Simulation summary

formula  space group  system  theory  remark  result
hexagonal tungsten carbide  #187  palladium impurity atoms dissolved, rich limits set by the pure elements or spontaneous vacancies, ignoring other compounds  r²SCAN  this method missed its lab check; this route is in doubt  Q (V_C mechanism, equilibrium, W-rich, from the most stable site) 9.14 eV; equilibrium activation energy for diffusion by the C vacancy mechanism, relative to its most stable site (C-rich limit) 10.52 eV
hexagonal molybdenum monocarbide  #187  gallium impurity atoms dissolved, rich limits set by the pure elements or spontaneous vacancies, ignoring other compounds  RPBE on r²SCAN geometries  the same calculation in r2SCAN missed its lab check  Q (V_C mechanism, equilibrium, Mo-rich, from the most stable site) 3.68 eV; equilibrium activation energy for diffusion by the C vacancy mechanism, relative to its most stable site (C-rich limit) 4.79 eV